AlAs (aluminum arsenide) (space group F4̄3m), PKA on the Al sublattice, bonded to 4 As, 144-atom cell at 0 K, kicked about 3° off [100], 53° from pointing at a bonded neighbour, on a line that passes 1.8 Å from the As atom 4.3 Å ahead, one trajectory after a recoil of 24.8 eV; HSE06 on r2SCAN geometries (remark: not checked against measurements); excess potential energy ΔE_pot over the pristine lattice at the trajectory's highest-energy snapshot: 17.57 eV
GaP (space group F-43m), recoiling P atom, bonded to 4 Ga, 144-atom cell at 0 K, kicked about 3° off [100], 52° from pointing at a bonded neighbour, on a line that passes 1.8 Å from the Ga atom 4.2 Å ahead, one trajectory after a recoil of 13.1 eV; RPBE on r2SCAN geometries (remark: not checked against measurements); excess potential energy ΔE_pot over the pristine lattice at the trajectory's highest-energy snapshot: 10.40 eV
Sb₂Te₃ (antimony telluride), PKA on the Sb sublattice, tetradymite structure, bonded to 6 Te, 140-atom cell at 0 K, at r2SCAN+rVV10's lattice, kicked along [-0.49 -0.51 1 -0.26], 24° from pointing at a bonded neighbour, on a line that passes 1.3 Å from the Te atom 2.9 Å ahead, one trajectory after a recoil of 13.1 eV; HSE06 on r2SCAN geometries (remark: not checked against measurements); excess potential energy ΔE_pot over the pristine lattice at the trajectory's highest-energy snapshot: 9.39 eV
AlN (aluminum nitride) (space group P6₃mc), PKA on the Al sublattice, wurtzite structure, bonded to 4 N, 192-atom cell at 0 K, kicked along [-0.73 1 -0.27 -0.28], 43° from pointing at a bonded neighbour, on a line that passes 1.0 Å from the N atom 3.5 Å ahead, one trajectory after a recoil of 88.7 eV; PBEsol on r2SCAN geometries (remark: not checked against measurements); excess potential energy ΔE_pot over the pristine lattice at the trajectory's highest-energy snapshot: 60.22 eV
Si₂N₂O (disilicon dinitride oxide), PKA on the N sublattice, sinoite structure, axes c < b < a, bonded to 3 Si, 200-atom cell at 0 K, kicked along [-0.36 -1 0.1], 69° from pointing at a bonded neighbour, on a line that passes 0.2 Å from the O atom 4.1 Å ahead, one trajectory after a recoil of 17.2 eV; r2SCAN molecular dynamics; ΔE_pot at 294.16 fs (relative to the pristine crystal): 12.16 eV
WS₂ (tungsten disulfide), PKA on the W sublattice, 2H polytype, bonded to 6 S, 150-atom cell at 0 K, at r2SCAN+rVV10's lattice, kicked along [-1 0.73 0.27 -0.02], 55° from pointing at a bonded neighbour, on a line that passes 0.8 Å from the W atom 3.1 Å ahead, one trajectory after a recoil of 51.4 eV; HSE06 on r2SCAN geometries (remark: not checked against measurements); excess potential energy ΔE_pot over the pristine lattice at the trajectory's highest-energy snapshot: 40.45 eV
GaSb (space group F-43m), recoiling Ga atom, bonded to 4 Sb, 144-atom cell at 0 K, kicked along [1 1 0.17], 28° from pointing at a bonded neighbour, on a line that passes 0.5 Å from the Ga atom 4.3 Å ahead, one trajectory after a recoil of 11.9 eV; r2SCAN molecular dynamics; ΔE_pot at 657.29 fs (relative to the pristine crystal): 7.87 eV
InGaAs₂, PKA on the In sublattice, CuAu-ordered zinc blende structure, bonded to 4 As, 144-atom cell at 0 K, kicked about 3° off [100], 56° from pointing at a bonded neighbour, on a line that passes 1.9 Å from the As atom 4.5 Å ahead, one trajectory after a recoil of 18.8 eV; PBEsol on r2SCAN geometries (remark: not checked against measurements); excess potential energy ΔE_pot over the pristine lattice at the trajectory's highest-energy snapshot: 12.49 eV
SiC (space group P63mc), recoiling C atom, 4H polytype, on one of the polytype's inequivalent sites, bonded to 4 Si, 192-atom cell at 0 K, kicked along [0.45 0.55 -1 0.12], 26° from pointing at a bonded neighbour, on a line that passes 0.8 Å from the C atom 3.0 Å ahead, one trajectory after a recoil of 51.4 eV; PBEsol on r2SCAN geometries (remark: not checked against measurements); excess potential energy ΔE_pot over the pristine lattice at the trajectory's highest-energy snapshot: 37.90 eV
GaN (gallium nitride) (space group P6₃mc), PKA on the N sublattice, wurtzite structure, bonded to 4 Ga, 192-atom cell at 0 K, kicked about 3° off the line of one of its bonds, away from that neighbour, 68° from pointing at a bonded neighbour, 107° from the c axis, on a line that passes 1.4 Å from the N atom 4.3 Å ahead, one trajectory after a recoil of 17.2 eV; r2SCAN molecular dynamics; ΔE_pot at 291.72 fs (relative to the pristine crystal): 12.23 eV; ΔE_pot at 439.48 fs (relative to the pristine crystal): 11.38 eV
InGaZnO4, recoiling O atom, layered, Ga/Zn-ordered structure, axes b < a < c, bonded to 2 Ga and 2 Zn, 182-atom cell at 0 K, kicked about 3° off [010], 33° from pointing at a bonded neighbour, on a line that passes 0.2 Å from the O atom 3.3 Å ahead, one trajectory after a recoil of 17.2 eV; r2SCAN molecular dynamics (remark: may be off, as a trajectory didn't conserve energy well; may depend on the k-points and the cell's size); ΔE_pot at 314.51 fs (relative to the pristine crystal): 9.57 eV; ΔE_pot at 468.26 fs (relative to the pristine crystal): 9.05 eV
BN (boron nitride) (space group F4̄3m), PKA on the B sublattice, bonded to 4 N, 184-atom cell at 0 K, kicked about 3° off [110], 38° from pointing at a bonded neighbour, on a line that passes 0.1 Å from the B atom 2.5 Å ahead, one trajectory after a recoil of 27.1 eV; DFT (r2SCAN) (remark: not checked against measurements); excess potential energy ΔE_pot over the pristine lattice at the trajectory's highest-energy snapshot: 22.25 eV
AlF₃ (aluminum fluoride), PKA on the Al sublattice, α-AlF3 structure, bonded to 6 F, 176-atom cell at 0 K, kicked along [-0.73 1 -0.27 0.68], 43° from pointing at a bonded neighbour, on a line that passes 0.8 Å from the F atom 3.6 Å ahead, one trajectory after a recoil of 29.7 eV; DFT (r2SCAN) (remark: not checked against measurements); excess potential energy ΔE_pot over the pristine lattice at the trajectory's highest-energy snapshot: 21.29 eV